Computed values

MACE-MPA-0 (machine-learned potential) run on BaCaZr2O6 (space group Amm2) finished: volume = 15 Å³/atom
PBE+U run on NaLiCr3O7 (space group No. 6) finished: volume = 12 Å³/atom